Calculated properties

the gas-phase reaction MoCl4(NCMe)2 → MoCl4(NCMe) + MeCN, NCMe: acetonitrile; PBE0-D3(BJ); Mo-N distance to the leaving ligand in the reactant 2.105 Å; total Wiberg-Mayer bond order to the leaving ligand 0.46; relaxed force constant of the bond that breaks 145 N/m; Bader charge on the leaving ligand in the reactant 0.07 e; electronic dissociation energy to unrelaxed fragments 153 kJ/mol
gas-phase reaction MoCl3(NH2)2 → MoCl3(NH2) + NH2; PBE0-D3(BJ); Mo-N distance to the leaving ligand in the reactant 1.911 Å; total Wiberg-Mayer bond order to the leaving ligand 1.08; relaxed force constant of the bond that breaks 377 N/m; Bader charge on the leaving ligand in the reactant -0.35 e; electronic dissociation energy to unrelaxed fragments 344 kJ/mol
gas-phase reaction MoCl5(NEt2) → MoCl5 + NEt2; PBE0-D3(BJ); Mo-N distance to the leaving ligand in the reactant 1.928 Å; total Wiberg-Mayer bond order to the leaving ligand 1.15; relaxed force constant of the bond that breaks 325 N/m; Bader charge on the leaving ligand in the reactant -0.03 e; electronic dissociation energy to unrelaxed fragments 264 kJ/mol